{"formula": "CuAlOSe", "sg": "P4/nmm", "case": "at 0.5 GPa", "xc": "HSE03", "theoretical Eg [eV]": 0.00}